DFT results

At the DFT-PBE level, the (11-20) surface of TaNbC [P3m1] (6.3 Å film) shows a mean distance to the nearest neighbour of 2.116 Å, a distance between the film's outermost nuclei of 4.577 Å and a shortest distance between two atoms of 2.082 Å. According to DFT-PBEsol, monoclinic AlIn₄P₃Sb₂ [Cm] has a shortest distance between two atoms of 2.374 Å. According to DFT (LDA), a Hf substitutional on Sc (Hf_Sc) in tetragonal CoScLiH₅ [P4/nmm] (1 in 4) (remark: doubtful) has a net spin moment of the cell of 0.001 μB and a largest spin moment on one atom of 0.000 μB. In experiments on Ge (Fd-3m), the surface energy is 1.06 J/m² ((111) face, near liquid nitrogen temperature). According to SevenNet-0 (machine-learned potential), the (111) surface plane of simple cubic Ge (4.6 Å film) has a surface energy of 0.5 J/m². At the DFT-PBE level, the (11-20) surface of BaGeF6 [R-3m] (7.5 Å film) shows a mean distance to the nearest neighbour of 1.955 Å, a distance between the film's outermost nuclei of 6.357 Å and a shortest distance between two atoms of 1.805 Å. According to PET-OMat-S (machine-learned potential), a neutral Cu-on-Cr antisite in CuCrS2 [R3m] (28-atom cell, from the pure elements) has a defect formation energy of 1.5 eV. At the SevenNet-0 (machine-learned potential) level, neutral Sn on the Ge site (Sn_Ge) (next to 4 Si) in trigonal SnSi₂CGe₂ [P3m1] (24-atom cell, from the pure elements) shows a defect formation energy of 0.7 eV. At the DFT (r2SCAN) level, the (11-20) surface of VMoN2 [P63/mmc] (4.2 Å film) shows a work function of 4.0 eV. At the DFT-PBE level, trigonal Cr₅Te₈ [P3̄m1] shows a density of states within about 0.4 eV of the Fermi level of 0.435 states/eV per atom, a spin polarisation near the Fermi level of 65.76 % and a largest spin moment on one atom of 3.104 μB. At the rev-vdW-DF2 level, a sheet of 3R-NbSe2 [R3m] (1 layer) shows an energy of formation of -0.8 eV per atom. According to DFT-PBE, the (010) surface plane of orthorhombic AuCoSi₂ [Pmc2₁] (18.1 Å film) has a mean distance to the nearest neighbour of 2.332 Å, a distance between the film's outermost nuclei of 16.74 Å and a shortest distance between two atoms of 2.242 Å. In the lab, SiO2 (amorphous) shows an ionisation energy of 9.4 eV. According to DFT-PBEsol, the (001) surface plane of alpha-cristobalite SiO₂ (8.8 Å film) has an ionization potential of 8.1 eV.